r2SCAN run on Cu7Pd2 [P-31m, No. 162] finished: bulk modulus = 168 GPa
r2SCAN run on NaSm2IrO6 [P21/c] finished: bulk modulus = 129 GPa
r2SCAN run on Y3CaSi8 [P-4m2, No. 115] finished: bulk modulus = 82 GPa
r2SCAN run on IrInO4 [I4_1md, No. 109] finished: bulk modulus = 206 GPa